DFT results

TASK gives an O vacancy near the interface of SiO2 on Si0.75Ge0.25(001) strained to Si (2.1 Å into the amorphous SiO2 from interface 2, at a site bonded to 2 Si) (remark: one site in one model; one charge is only metastable; the same calculation in HSE06 missed its lab check) a thermodynamic charge transition level ε(+2/+1) referenced to the Si0.75Ge0.25 valence band maximum of -1.15 eV, a thermodynamic charge transition level ε(+2/0) referenced to the Si0.75Ge0.25 valence band maximum of -2.17 eV and a thermodynamic charge transition level ε(+1/0) referenced to the Si0.75Ge0.25 valence band maximum of -3.19 eV. TASK gives interstitial H near the interface of fully strained Si0.75Ge0.25 on Si(001) (6.8 Å into Si, measured from interface 1, 2 Si bonds (q = +1), 1 Si bonds (q = -1)) (remark: one site in one model; the same calculation in HSE06 missed its lab check) a thermodynamic charge transition level ε(+1/-1) referenced to the Si0.75Ge0.25 valence band maximum of 0.40 eV. r2SCAN predicts that DB_Si (Ge2Si back-bond configuration) near the Si0.75Ge0.25(001)/SiO2/HfO2 interface (Si0.75Ge0.25 at the in-plane lattice constant of Si) (lower Si0.75Ge0.25 (001) face against SiO2, interface 4, 0.6 Å into Si0.75Ge0.25) (remark: one site in one model; the same calculation in HSE06 failed its lab check on Si and SiC) has a thermodynamic charge transition level ε(0/-1) referenced to the Si0.75Ge0.25 valence band maximum of 0.28 eV.